[r²SCAN] AlInO3 (space group Cmc21): conduction-band effective mass = 0.32 m_e
[LDA] UAg2Tl2Se4 (space group C2/m), (010) surface, 4.2 Å film (remark: doubtful: it includes the strain energy of another functional's geometry): surface energy = 0.55 J/m^2